Computed values

r²SCAN with HSE06 band edges gives Cr at an interstitial site in anatase TiO2 in I41/amd, no. 141 (under the most favourable growth conditions for the dopant, Δμ_Cr = -0.15 eV relative to the elemental phase) (remark: a lower state may be missing; an unsure finite-size correction; not checked against measurements) a formation energy with Fermi level at valence band top (charge +6) of -13.71 eV and a formation energy with Fermi level at valence band top (charge +5) of -13.16 eV.
r²SCAN with HSE06 band edges gives C on Zn's site in zinc-blende ZnSe in F-43m (in the growth that favours it most, with chemical potentials relative to the elements of 0 eV for C and -1.7 eV for Zn) (remark: not checked against measurements) a formation energy with Fermi level at valence band top (charge +2) of 3.20 eV, a formation energy with Fermi level at valence band top (charge +1) of 3.85 eV, a formation energy with Fermi level at valence band top (charge 0) of 5.04 eV, a formation energy with Fermi level at valence band top (charge -1) of 6.93 eV and a formation energy with Fermi level in mid gap of 5.04 eV.
r²SCAN with HSE06 band edges gives P on O's site in HfZrO4 in P-1 (an ordered alloy, on the 2i site with 1 Hf + 2 Zr + 1 O neighbours at a mean 2.20 Å, in the growth that favours it most, with chemical potentials relative to the elements of 0 eV for P and -3.99 eV for O) (remark: not checked against measurements) a formation energy with Fermi level at valence band top (charge +3) of -4.99 eV, a formation energy with Fermi level at valence band top (charge +2) of -1.80 eV, a formation energy with Fermi level at valence band top (charge +1) of 0.78 eV, a formation energy with Fermi level at valence band top (charge 0) of 4.33 eV, a formation energy with Fermi level at valence band top (charge -1) of 7.48 eV and a formation energy with Fermi level in mid gap of 3.08 eV.
r²SCAN with HSE06 band edges predicts that As on O's site in α-quartz GeO2 in P3121 (in the growth that favours it most, with chemical potentials relative to the elements of -0.07 eV for As and -2.62 eV for O) (remark: not checked against measurements) has a formation energy with Fermi level at valence band top (charge +2) of -2.51 eV, a formation energy with Fermi level at valence band top (charge +1) of -0.69 eV, a formation energy with Fermi level at valence band top (charge 0) of 2.43 eV, a formation energy with Fermi level at valence band top (charge -1) of 6.80 eV and a formation energy with Fermi level in mid gap of 2.05 eV.
r²SCAN+rVV10 with HSE06 band edges gives Mn on Ga's site in zinc-blende GaSb in F-43m (in the growth that favours it most, with chemical potentials relative to the elements of -0.38 eV for Mn and -0.19 eV for Ga) (remark: an unsure finite-size correction; not checked against measurements) a formation energy with Fermi level at valence band top (charge 0) of 1.02 eV, a formation energy with Fermi level at valence band top (charge -1) of 1.14 eV and a formation energy with Fermi level in mid gap of 0.70 eV.
r²SCAN+rVV10 with HSE06 band edges + a polaron self-interaction correction gives a Cu substitutional on Cd in wurtzite CdS in P63mc, no. 186 (best-case growth conditions for incorporation, μ_Cu = -0.49 eV and μ_Cd = -1.5 eV with the elemental standard states as zero) (remark: not checked against measurements) a formation energy with Fermi level at valence band top (charge 0) of 0.50 eV and a formation energy with Fermi level in mid gap of 0.50 eV.
r²SCAN with HSE06 band edges gives a Re substitutional on Si in 3C-SiC (best-case growth conditions for incorporation, μ_Re = -0.13 eV and μ_Si = -0.59 eV with the elemental standard states as zero) (remark: an unsure finite-size correction; not checked against measurements) a formation energy with Fermi level at valence band top (charge +3) of 1.76 eV.
HSE06 gives interstitial Ru in HfSiO4 in I41/amd (with the pure elements as reservoirs) (remark: a lower state may be missing; a hybrid suits this metal reservoir poorly; not checked against measurements) a formation energy with Fermi level at valence band top (charge 0) of 6.40 eV, a formation energy with Fermi level at valence band top (charge -2) of 16.86 eV and a formation energy with Fermi level at valence band top (charge -4) of 30.28 eV.
r²SCAN+rVV10 with HSE06 band edges predicts that a La substitutional on Sn in alpha-SnO in P4/nmm, no. 129 (best-case growth conditions for incorporation, μ_La = -5.58 eV and μ_Sn = 0 eV with the elemental standard states as zero) (remark: an unsure finite-size correction; not checked against measurements) has a formation energy with Fermi level at valence band top (charge +1) of 1.57 eV and a formation energy with Fermi level in mid gap of 1.71 eV.
r²SCAN+rVV10 with HSE06 band edges predicts that a S substitutional on N in h-BN in P63/mmc, no. 194 (best-case growth conditions for incorporation, μ_S = -0.73 eV and μ_N = -2.56 eV with the elemental standard states as zero) (remark: not converged with the cell's size; not checked against measurements) has a formation energy with Fermi level at valence band top (charge +1) of 0.20 eV, a formation energy with Fermi level at valence band top (charge 0) of 4.10 eV, a formation energy with Fermi level at valence band top (charge -1) of 8.50 eV and a formation energy with Fermi level in mid gap of 2.96 eV.
r²SCAN with HSE06 band edges predicts that a Ca substitutional on Ga in GaAs (best-case growth conditions for incorporation, μ_Ca = -2.51 eV and μ_Ga = -0.85 eV with the elemental standard states as zero) (remark: not checked against measurements) has a formation energy with Fermi level at valence band top (charge +1) of 2.43 eV.
r²SCAN with HSE06 band edges gives Er on Y's site in YAG (Y3Al5O12) in Ia-3d (in the growth that favours it most, with chemical potentials relative to the elements of -7.96 eV for Er and -8.06 eV for Y) (remark: the guest's 4f shell is frozen; not checked against measurements) a formation energy with Fermi level at valence band top (charge 0) of 0.00 eV and a formation energy with Fermi level in mid gap of 0.00 eV.
r²SCAN+rVV10 with HSE06 band edges gives Ce on W's site in 2H-WS2 in P63/mmc (in the growth that favours it most, with chemical potentials relative to the elements of -6.04 eV for Ce and -2.54 eV for W) (remark: not converged with the cell's size; a lower state may be missing; not checked against measurements) a formation energy with Fermi level at valence band top (charge 0) of 4.33 eV.
r²SCAN with HSE06 band edges gives a N substitutional on O in cuprite (Cu2O) (best-case growth conditions for incorporation, μ_N = -1.03 eV and μ_O = -1.57 eV with the elemental standard states as zero) (remark: not checked against measurements) a formation energy with Fermi level at valence band top (charge 0) of 2.98 eV, a formation energy with Fermi level at valence band top (charge -1) of 3.22 eV and a formation energy with Fermi level in mid gap of 2.21 eV.
r²SCAN+rVV10 with HSE06 band edges predicts that Na on Al's site in AlSb in F-43m (in the growth that favours it most, with chemical potentials relative to the elements of -0.88 eV for Na and -0.48 eV for Al) (remark: not checked against measurements) has a formation energy with Fermi level at valence band top (charge -1) of 2.83 eV, a formation energy with Fermi level at valence band top (charge -2) of 3.73 eV and a formation energy with Fermi level in mid gap of 1.95 eV.
r²SCAN with HSE06 band edges gives a Na substitutional on Sn in rutile SnO2 (best-case growth conditions for incorporation, μ_Na = -2.42 eV and μ_Sn = -3.41 eV with the elemental standard states as zero) (remark: an unsure finite-size correction; not checked against measurements) a formation energy with Fermi level at valence band top (charge -3) of 11.64 eV.
r²SCAN+rVV10 with HSE06 band edges + a hydrogenic model with r²SCAN's band mass predicts that substitutional I in trigonal Te in P3121, no. 152 (best-case growth conditions for incorporation, μ_I = -1.06 eV and μ_Te = 0 eV with the elemental standard states as zero) (remark: an unsure finite-size correction; not checked against measurements) has a formation energy with Fermi level at valence band top (charge 0) of 1.70 eV.
r²SCAN with HSE06 band edges + a hydrogenic model with r²SCAN's band mass gives a Zr substitutional on Zn in ZnO (best-case growth conditions for incorporation, μ_Zr = -4.68 eV and μ_Zn = 0 eV with the elemental standard states as zero) (remark: not checked against measurements) a formation energy with Fermi level at valence band top (charge +1) of -0.90 eV and a formation energy with Fermi level at valence band top (charge 0) of 1.61 eV.
r²SCAN with HSE06 band edges gives Ti at an interstitial site in B-Nb2O5 in C2/c, no. 15 (under the most favourable growth conditions for the dopant, Δμ_Ti = -3.62 eV relative to the elemental phase) (remark: a lower state may be missing; not checked against measurements) a formation energy with Fermi level at valence band top (charge +4) of -12.52 eV and a formation energy with Fermi level in mid gap of -4.40 eV.
HSE06 gives a W substitutional on Y in trigonal YOF (chemical potentials referenced to the elemental phases) (remark: a hybrid suits this metal reservoir poorly; not checked against measurements) a formation energy with Fermi level at valence band top (charge -2) of 19.28 eV.
r²SCAN with HSE06 band edges predicts that N at an interstitial site in Si (under the most favourable growth conditions for the dopant, Δμ_N = -2.23 eV relative to the elemental phase) (remark: a lower state may be missing; not checked against measurements) has a formation energy with Fermi level at valence band top (charge +1) of 3.05 eV, a formation energy with Fermi level at valence band top (charge 0) of 3.55 eV, a formation energy with Fermi level at valence band top (charge -1) of 4.44 eV and a formation energy with Fermi level in mid gap of 3.55 eV.
r²SCAN with HSE06 band edges predicts that a C substitutional on Ga in ordered Ga0.125Al0.875N in Cm, no. 8 (ordered alloy, under the most favorable growth conditions for the defect, Δμ_C = 0 eV and Δμ_Ga = -0.27 eV relative to the elemental phases) (remark: not checked against measurements) has a formation energy with Fermi level at valence band top (charge +1) of 2.13 eV, a formation energy with Fermi level at valence band top (charge 0) of 5.92 eV, a formation energy with Fermi level at valence band top (charge -1) of 9.92 eV and a formation energy with Fermi level in mid gap of 4.75 eV.
r²SCAN with HSE06 band edges + a polaron self-interaction correction predicts that a Pb substitutional on Si in sinoite (Si2ON2) (best-case growth conditions for incorporation, μ_Pb = 0 eV and μ_Si = -1.69 eV with the elemental standard states as zero) (remark: not converged with the cell's size; not checked against measurements) has a formation energy with Fermi level at valence band top (charge +1) of 5.22 eV.
r²SCAN with HSE06 band edges gives Ga on Mg's site in rutile MgF2 in P42/mnm (in the growth that favours it most, with chemical potentials relative to the elements of 0 eV for Ga and -3.77 eV for Mg) (remark: not checked against measurements) a formation energy with Fermi level at valence band top (charge +1) of -5.16 eV, a formation energy with Fermi level at valence band top (charge 0) of 1.92 eV, a formation energy with Fermi level at valence band top (charge -1) of 8.81 eV and a formation energy with Fermi level in mid gap of -0.43 eV.